Computed values

At the r2SCAN with independent particles and HSE06's gap level, normal spinel Mg2SnO4 [Fd-3m] (gap: HSE06, wavelength: 589, thickness: 500) shows a polarization-dependent absorption edge shift of 0.00 eV, an abs. coeff. (589 nm) of 0.00 per μm, a photovoltaic efficiency limit for an absorber thickness of 500 nm of 0.2 %, an ε_∞ (IPA) of 3.31 and an Abbe number (ν_d) of 28.4.
At the DFT (r2SCAN) level, the (102) face of orthorhombic Hf₃TiN₂ [Amm2] shows a surface energy of 2.24 J/m^2.